{"compound": "CaVB₄", "space_group": "P6/mmm, no. 191", "method": "r²SCAN+rVV10", "density of states within about 0.2 eV of the Fermi energy [states/eV per atom]": 0.390, "intraband plasma frequency ωp (isotropic average) [eV]": 4.150, "basal-plane Drude plasma energy ħω_p [eV]": 4.631, "c-axis unscreened plasma energy [eV]": 2.961, "orientation-averaged ρλ product [10⁻¹⁶ Ω m²]": 11.99, "in-plane ρλ product [10⁻¹⁶ Ω m²]": 10.07}
{"compound": "ZrTi2NbN4", "space_group": "R3m", "system": "on the lattice of ZrTi2VN4", "method": "SOGGA", "density of states within about 0.2 eV of the Fermi energy [states/eV per atom]": 0.374}
{"compound": "ZrGa₂Ge", "space_group": "I4/mmm, no. 139", "method": "rev-vdW-DF2", "density of states within about 0.2 eV of the Fermi energy [states/eV per atom]": 0.560, "average band velocity magnitude at EF [10⁵ m/s]": 4.950}
{"compound": "AgCu₅", "space_group": "P4/mmm, no. 123", "system": "pressurized to 10 GPa", "method": "hybrid DFT (HSE06)", "density of states within about 0.2 eV of the Fermi energy [states/eV per atom]": 0.222}
{"compound": "BaAgSn", "space_group": "P4/nmm, no. 129", "method": "DFT (r2SCAN)", "density of states within about 0.2 eV of the Fermi energy [states/eV per atom]": 0.650, "intraband plasma frequency ωp (isotropic average) [eV]": 3.222, "basal-plane Drude plasma energy ħω_p [eV]": 3.909, "c-axis unscreened plasma energy [eV]": 0.770, "orientation-averaged ρλ product [10⁻¹⁶ Ω m²]": 22.79, "in-plane ρλ product [10⁻¹⁶ Ω m²]": 15.50}
{"compound": "Mn₄PtNi", "space_group": "Cmmm, no. 65", "method": "DFT (r2SCAN)", "remark": "doubtful: it relaxed to a cell whose proportions differ from the given one's by over 8%", "density of states within about 0.2 eV of the Fermi energy [states/eV per atom]": 0.658, "spin polarization ratio near the Fermi energy [%]": -54.77, "VRH shear modulus G [GPa]": 53.89, "VRH-averaged elastic modulus E [GPa]": 135.1, "largest local spin magnetic moment μ_spin [μ_B]": 4.042, "Poisson's ratio (Voigt–Reuss–Hill average)": 0.253}
{"compound": "Ta₂NbHfN₄", "space_group": "Pmm2, no. 25", "method": "hybrid DFT (HSE06)", "density of states within about 0.2 eV of the Fermi energy [states/eV per atom]": 0.352}
{"compound": "Ti₂Se", "space_group": "P6₃/mmc, no. 194", "system": "at the lattice parameters of Ti₂S", "method": "r²SCAN+SOC", "density of states within about 0.2 eV of the Fermi energy [states/eV per atom]": 0.555}
{"compound": "VRuCoSi₃", "space_group": "R3m, no. 160", "system": "biaxially strained by -1% in the (0001) plane", "method": "DFT (r2SCAN)", "density of states within about 0.2 eV of the Fermi energy [states/eV per atom]": 0.544, "energy difference ΔE with respect to the unstrained lattice [meV/atom]": 2.762, "mean in-plane normal stress in the tension-positive convention [GPa]": -3.359}
{"compound": "CsCl-type MgTl", "method": "LDA (VWN)", "density of states within about 0.2 eV of the Fermi energy [states/eV per atom]": 0.389, "average band velocity magnitude at EF [10⁵ m/s]": 12.89}
{"compound": "Hf₃ZrSn₂", "space_group": "P4̄m2, no. 115", "method": "vdW-DF3-opt1", "density of states within about 0.2 eV of the Fermi energy [states/eV per atom]": 0.719}
{"compound": "hcp Ag", "space_group": "P63/mmc", "system": "-1% biaxial strain in the (11-20) plane", "method": "DFT (r2SCAN)", "density of states within about 0.2 eV of the Fermi energy [states/eV per atom]": 0.266, "average band velocity magnitude at EF [10⁵ m/s]": 14.27, "energy difference ΔE with respect to the unstrained lattice [meV/atom]": 0.822, "mean in-plane normal stress in the tension-positive convention [GPa]": -1.075}
{"compound": "Nb₆ReAl", "space_group": "Pm3̄, no. 200", "method": "DFT (r2SCAN)", "density of states within about 0.2 eV of the Fermi energy [states/eV per atom]": 0.624}
{"compound": "LaPdGaAl", "space_group": "R3m, no. 160", "method": "optB88-vdW", "density of states within about 0.2 eV of the Fermi energy [states/eV per atom]": 0.618, "average band velocity magnitude at EF [10⁵ m/s]": 4.013}
{"compound": "D022 Pd₃In", "system": "biaxially strained by +2% in the (110) plane", "method": "DFT (PBEsol)", "density of states within about 0.2 eV of the Fermi energy [states/eV per atom]": 0.485, "average band velocity magnitude at EF [10⁵ m/s]": 5.572, "energy difference ΔE with respect to the unstrained lattice [meV/atom]": 8.564, "mean in-plane normal stress in the tension-positive convention [GPa]": 4.343}
{"compound": "Nb₃CN₂", "space_group": "Cm, no. 8", "method": "TPSS", "density of states within about 0.2 eV of the Fermi energy [states/eV per atom]": 0.461}